Calculated properties

Calculations on a 2D sheet of WMoS4 with HSE06 hybrid DFT yield a calculated Eg of 2.28 eV.

In experiments on In (I4/mmm), the mean surface energy is 0.674 J/m² (high temperature, near melting point). Calculations on the (111) face of cubic In in Im-3m (thickness t = 18.7 Å) with DFT (PBEsol) (remark: doubtful: it includes the strain energy of another functional's geometry) yield a surface energy σ of 0.38 J m-2.

With PBE+D3, we obtain for a 2D sheet of monoclinic SnSSe in Cm (layer count 1) (remark: doubtful) an electron affinity of 5.19 eV.

Calculations on the (110) surface of chalcopyrite CuGaSe2 in I-42d (8.0 Å film) with DFT-LDA yield an ionization energy of 5.28 eV.

Calculations on the (11-20) surface of CuPt-ordered InGaAs2 in R3m (6.2 Å film) with DFT (PBEsol) yield an electron affinity of 4.70 eV.

With DFT (PBE), we obtain for monoclinic WP2 in C2/m a shortest interatomic contact of 2.200 Å.

With optB88-vdW, we obtain for the (11-20) face of rhombohedral AgInTe2 in R-3m (thickness t = 8.4 Å) (remark: doubtful) a vacuum work function of 4.91 eV.

Calculations on a neutral V_C center (next to 3 C) in monoclinic SiC in Cm (supercell of 30 atoms, under silicon-rich conditions) with r2SCAN meta-GGA yield an E_form of 1.11 eV.